{"compound": "gaseous TiCl3(OiPr)⁻", "system": "doublet, anion of: trichloro(isopropoxo)titanium", "method": "ωB97X-D3(BJ)", "Hirshfeld spin population of the OiPr group": 0.01}
{"compound": "gaseous GaMe2(OiPr)⁻", "system": "doublet, anion of: isopropoxodimethylgallium", "method": "ωB97X-D3(BJ)", "Hirshfeld spin population of the OiPr group": 0.09}